{"formula": "asymmetric 61.9° grain boundary (1 -5 5)/(-7 -1 1) (Σ17) in L12 Al3Li", "xc": "r2SCAN", "area-normalised excess volume [Å]": 0.25}
{"formula": "(110) face of bare copper", "case": "ordered monolayer of the thiol C8H18S (R-SH → RS* + ½ H2, R = octyl), 5.58 molecules/nm², 1 per cell", "xc": "r2SCAN+rVV10 on rev-vdW-DF2 geometries", "remark": "not checked against measurements; without the metal adatoms that real thiolates bind; a thicker slab binds a little more weakly", "energy of reaction per attached molecule starting from the unfunctionalised substrate and the gas (negative if downhill) [eV]": -2.33}
{"formula": "OH coadsorbed with acac on Rh(211) (acac preadsorbed at 1.7 nm⁻²)", "case": "1.78 nm² cell, acac: acetylacetonate", "xc": "RPBE//rev-vdW-DF2", "remark": "the same calculation in rev-vdW-DF2 missed its lab check on clean surfaces", "formation energy with H2O(g) and H2(g) as reference states [eV]": -0.12}
{"formula": "baddeleyite-type hafnium oxide", "case": "H interstitial adjacent to interstitial O (H_i–O_i), μ_tot(q = +2) = 1 μB, μ_tot(q = +1) = 0 μB, q = +1 in a metastable atomic configuration", "xc": "HISS", "remark": "the pair isn't bound at some charges; one charge is only metastable; from an extrapolated curve; such values missed their lab check", "relaxation energy in charge state +2, from the equilibrium geometry of charge state +1 [eV]": 1.68}
{"formula": "tetragonal MoSi2(110) ∥ 3C-SiC(111) (Si-terminated) coincidence interface with Mn on an Si site", "case": "one solute atom per 0.71 nm², with SiC strained -2% and -2.3% to fit a 4:9 surface-cell match at 0.1° rotation", "xc": "r2SCAN", "remark": "this method missed its lab check; an idealized interface, with no sites tried inside the SiC; includes a transfer of charge that parted faces wouldn't have", "Rice-Wang ΔW_sep per solute, solute retained on the cleaved SiC surface (< 0 embrittling) [eV]": 0.71, "ΔW_sep/A, solute on the SiC fracture surface [J/m²]": 0.16}
{"formula": "SiH3Cl* → SiH2Cl* + H* on the Si-terminated NiSi2(111) surface with 1.7 PF3/nm² preadsorbed", "case": "A = 1.15 nm²", "xc": "rev-vdW-DF2", "remark": "not checked against measurements; an adsorbed state may be short-lived", "reaction energy with each species adsorbed separately [eV]": -0.87}
{"formula": "α-cristobalite SiO2(101) with 4.9 single silanols per nm²", "case": "reaction O-WF5* + AlMe3 → O-WMeF4* + AlMe2F (ligand swap with a co-reactant; following O-H* + WF6 → O-WF5* + HF; the grafted W is bonded to one O of the surface), 1.63 nm² cell", "xc": "r2SCAN+rVV10", "Bader charge of the reacting W atom at the transition state [e]": 3.36, "Bader charge of the reacting F atom at the transition state [e]": -0.79, "Bader charge of the reacting Al atom at the transition state [e]": 2.42, "Bader charge of the reacting C atom at the transition state [e]": -0.70}
{"formula": "SiH2CH3–H bond-breaking step SiH3CH3* → SiH2CH3* + H* on Si-terminated t-MoSi2(112) with 2.4 (CH3)3CN nm⁻² preadsorbed", "case": "A = 1.65 nm²", "xc": "harmonic transition-state theory on RPBE//rev-vdW-DF2", "log10 of the backward rate constant in site⁻¹ s⁻¹ at 300 °C and unit coverages": -3.3, "log10 of the reactive sticking probability at 300 °C, assuming no blocking by the layer": -21.5}
{"formula": "amorphous In-Ga-O with In:Ga = 1:5", "case": "Ga atom (bonded to 4 O; 3.75 Å from the defect) at an O vacancy (charge 0; the missing O was bonded to 3 Ga; nearest metals Ga at 1.5 Å, Ga at 2.0 Å, Ga at 2.1 Å, In at 3.5 Å and Ga at 3.7 Å)", "xc": "r2SCAN", "remark": "such values missed their lab check; a learned potential made the glass", "nuclear quadrupole coupling constant C_Q of ⁷¹Ga [MHz]": 25.3, "EFG asymmetry parameter η": 0.73}
{"formula": "amorphous In-Ga-Zn oxide (In:Ga:Zn = 5:1:6)", "case": "O atom (bonded to 1 In and 3 Zn; 3.78 Å from the defect) at an O vacancy holding one H (charge +1; as H on metal; the missing O was bonded to 2 In and 2 Zn; nearest metals Zn at 1.7 Å, In at 2.0 Å, In at 2.6 Å, Zn at 2.8 Å and Zn at 3.0 Å)", "xc": "LAK on r2SCAN geometries", "remark": "such values missed their lab check; a learned potential made the glass", "nuclear quadrupole coupling constant C_Q of ¹⁷O [MHz]": -1.43}
{"formula": "clean TiO2(110) (rutile)", "case": "reaction Ti(dmae)* + Hdmae(g) → Ti(dmae)2* + H* (on O) (dmae = 2-dimethylaminoethoxide) at a top Ti atom (originally bonded to 5 O), cell area 1.15 nm²", "xc": "ωB97M-V//r2SCAN+rVV10", "remark": "not checked against measurements; a state may be metastable; crowded by its periodic images; sensitive to the slab's thickness", "reaction energy ΔE for taking up the ligand [eV]": -0.34}
{"formula": "sphalerite-type ZnO with Li and B occupying 8.33% and 8.33% of the cation sublattice, respectively", "case": "cell and ions relaxed to zero stress, single Zn40Li4B4O48 SQS cell", "xc": "r2SCAN+rVV10", "mean net Bader charge of Zn [e]": 1.28, "mean net Bader charge of B [e]": 2.42, "mean net Bader charge of Li [e]": 0.89, "mean net Bader charge of O [e]": -1.34}